MgIr2Sn2 [P-3m1], -1.5% biaxial strain in the (11-20) plane
functional: HSE06
volume per atom: 18.3 Å³ per atom

Ba2 O9 Sr1 Y4 [No. 146]
functional: GW (G0W0@r2SCAN)
theoretical energy gap: 5.00 eV

Ge3 Mg4 N8 Si1 [No. 1]
functional: HSE06
remark: doubtful: it includes the strain energy of another functional's geometry
MgSiN2–MgGeN2 mixing energy (Pna21 endmembers as reference): 3.671 meV atom⁻¹

F6 Mo1 Rb1 [No. 148]
functional: HSE06
remark: without LO-TO splitting
highest-frequency Γ mode without LO–TO splitting: 688 1/cm

Cu2 Hf1 Rh4 Zr5 [No. 107], +3% biaxial strain in the (110) plane
functional: PET-OMat-S (machine-learned potential)
remark: without LO-TO splitting
highest-frequency Γ mode without LO–TO splitting: 214 1/cm

Ba1 Pb1 S2 [No. 6]
functional: HSE06
heat of formation: -1.43 eV atom⁻¹

Al8 Ni1 Pt3 [No. 221]
functional: PBEsol
density of states within about 0.4 eV of the Fermi energy: 0.408 states/eV per atom
G_Hill: 45.24 GPa
Hill Young's modulus EH: 122.0 GPa
frequency of the highest optical mode at Γ in the computed cell: 341.3 1/cm
PtAl2–NiAl2 mixing energy (Fm-3m endmembers as reference): 3.954 meV atom⁻¹
Poisson's ratio (Voigt–Reuss–Hill average): 0.348

ZrS2 [P21/m]
functional: PET-OMAD-S (machine-learned potential)
κl,avg (300 K): 10.41 W m-1 K-1
isotopically pure lattice thermal conductivity κ_pure at 300 K, averaged over x, y and z: 10.79 W m-1 K-1
observed: ZrS2 (P-3m1): thermal conductivity 2.22 W/(m K)

NaCaCdInBr6 [R3]
functional: r2SCAN+rVV10
harmonic mean of the directional hole effective masses: 3.321 mₑ
NaCa2InBr6–NaCd2InBr6 mixing energy (R3 endmembers as reference): 4.713 meV atom⁻¹

Ge1 Si1 [No. 187], at 1.5 GPa
functional: r2SCAN
volume per atom: 20.9 Å³ per atom

La2 Pd1 Sn3 [No. 8]
functional: AM05
remark: doubtful: it includes the strain energy of another functional's geometry
heat of formation: -0.79 eV atom⁻¹

Al2 Cr1 Ga2 [No. 69]
functional: HSE06
volume per atom: 17.6 Å³ per atom

Be1 Cd2 Te3 [No. 9]
functional: PBEsol
heat of formation: -0.35 eV atom⁻¹

Mg4 O3 Te1 [No. 186]
functional: PBEsol
volume per atom: 15.9 Å³ per atom

Cd1 Cu2 Ge1 S2 Se2 [No. 42]
functional: r2SCAN
volume per atom: 21.4 Å³ per atom

K1 Rb1 S1 [No. 216]
functional: PET-MAD-S 1.6 (machine-learned potential)
G_Hill: 8.06 GPa
Hill Young's modulus EH: 21.17 GPa
single-crystal elastic constant C11: 32.97 GPa
single-crystal elastic constant C12: 11.75 GPa
single-crystal elastic constant C44: 6.70 GPa
Poisson's ratio (Voigt–Reuss–Hill average): 0.313

Au2 In2 Mg1 Na1 [No. 164]
functional: PET-MAD-S 1.6 (machine-learned potential)
volume per atom: 21.0 Å³ per atom

Mg2InN [P63/mmc]
functional: PET-MAD-S 1.6 (machine-learned potential)
minimum optical phonon frequency ω_min at the Γ point (imaginary modes negative): 38.66 1/cm

Al1 Co2 Ni1 [No. 123]
functional: PET-OMat-S (machine-learned potential)
remark: doubtful: the cell and its end members may not have kept one structure
Ni3Al–Co3Al mixing energy (Pm-3m endmembers as reference): 8.461 meV atom⁻¹

Mo1 Ni1 [No. 51]
functional: rVV10
volume per atom: 13.5 Å³ per atom

Au1 Mg2 Ni1 [No. 225]
functional: r2SCAN
density of states within about 0.2 eV of the Fermi energy: 0.412 states/eV per atom
Fermi velocity averaged over the Fermi surface: 8.392 10⁵ m/s
G_Hill: 30.56 GPa
Hill Young's modulus EH: 83.05 GPa
single-crystal elastic constant C11: 108.3 GPa
single-crystal elastic constant C12: 92.90 GPa

YTiP2 [R-3m]
functional: HSE06
minimum optical phonon frequency ω_min at the Γ point (imaginary modes negative): 166.2 1/cm

V2N [Pnnm]
functional: r2SCAN
density: 6.223 g/cm^3
average nearest-neighbour interatomic distance: 1.973 angstrom
length of lattice vector a: 4.455 angstrom
unit-cell parameter b: 4.955 angstrom
lattice parameter c: 2.801 angstrom
mean V-site bond distance (CN = 3): 1.985 angstrom
observed: V2N (hexagonal, P-31m): density 5.99 g/cm³ (theoretical density)

CrGe [P213], +1.5% biaxial strain in the (001) plane
functional: rev-vdW-DF2+SOC
density of states within about 0.2 eV of the Fermi energy: 1.010 states/eV per atom
maximum spin magnetic moment on a single atom: 1.062 μ_B
largest orbital moment magnitude on any atom: 0.004 μ_B